First-principles data

At the r2SCAN+D3(BJ)-ATM level, VZn3 in P63/mmc shows a net spin moment of 0.29 Bohr magnetons per atom.
At the WC level, WCoIr in Imm2 shows a net spin moment of 0.30 Bohr magnetons per atom.
At the PBEsol level, CrAuTe4 in P2/m (remark: not the ground state) shows a net spin moment of 0.46 Bohr magnetons per atom.
At the r2SCAN+rVV10 level, FePt2Ni in P4/mmm (ε_biax = +0.5% in the (001) plane) shows a net spin moment of 1.29 Bohr magnetons per atom.
According to r2SCAN-L, CrPd3 in Pm-3m (in the unit cell of CrRh3) has a net spin moment of 0.70 Bohr magnetons per atom.
According to PBEsol+SOC, PdNi8 in I4/mmm has a net spin moment of 0.61 Bohr magnetons per atom.
At the PBEsol level, beta-dicobalt diphosphate shows a net spin moment of 0.55 Bohr magnetons per atom.
At the revM11 level, MnZn3Te4 in P-42m (ε_biax = +1.6% in the (110) plane) shows a net spin moment of 0.00 Bohr magnetons per atom.